crystal  case  method  remark  solute segregation energy, referenced to a substitutional site in bulk Cu (negative values favour segregation) [eV]
fcc Cu Σ7 (321)[-111] symmetrical tilt boundary containing W  Cu substitutional site, 3.5 Å off the boundary plane, 1 solute/0.96 nm²  r²SCAN  this method missed its lab check  -0.26